Calculated properties

Calculations on ordered LuAl0.5Ga0.5WO6 in P-3, no. 147 with DFT-PBEsol yield a heat of formation of -2.60 eV per atom.
With optB88-vdW, we obtain for TiVGe in P4/nmm (remark: doubtful: it includes the strain energy of another functional's geometry) a heat of formation of -0.51 eV per atom.